First-principles data

[MACE-MPA-0 (machine-learned potential)] tetragonal CoNiPt2 (I4/mmm, No. 139): bulk modulus = 237 GPa
[PBE+D3] orthorhombic ordered AlP0.6As0.4 (100) (Imm2, No. 44), 3.9 Å film (remark: doubtful: it includes the strain energy of another functional's geometry): surface energy = 0.84 J/m²
[DFT (PBE)] hexagonal TiPdGe (10-10) (P-62m, No. 189), 3.8 Å film: surface energy = 1.61 J/m²
[PBE+D3(BJ)] corundum-type In2O3 (R-3c, No. 167): calculated widest gap near the Fermi level = 0.956 eV, calculated gap between filled and empty levels = 0.956 eV [measured: optical gap = 3.7 eV (corundum (α))]
[DFT (r2SCAN)] trigonal InAlNSb (11-20) (P3m1, No. 156), 3.9 Å film: ionization potential = 5.33 eV
[DFT-LDA] monoclinic HfTaSe4 (C2/m, No. 12), sheet, 2 layers (remark: doubtful): density of states within about 0.2 eV of the Fermi level = 0.396 states/eV per atom
[B3LYP] cubic ordered KTa0.5Nb0.5O3 (Fm-3m, No. 225): calculated band gap = 3.42 eV [measured: KTa0.5Nb0.5O3 (alloy): band gap = 3.6 eV]
[DFT-LDA] rhombohedral Al2S3 (R-3c, No. 167), neutral S(i) defect, 30-atom cell, S-rich (remark: doubtful: it includes the strain energy of another functional's geometry): formation energy = 2.35 eV